Simulation summary

Task: estimate the r2SCAN+rVV10 result for an m-Hf0.5Zr0.5O2 (011) slab in vacuum (P21/c, 8 cation layers) (Hf planes alternating with Zr planes, each surface with 1 excess O bound as peroxo species per 38 Å² cell) (remark: not checked against measurements; the k-mesh can miss a band edge).
Answer: χ (from bulk CBM, face with higher E_vac) 3.35 eV and bulk-referenced electron affinity (lower-vacuum-level side) 3.21 eV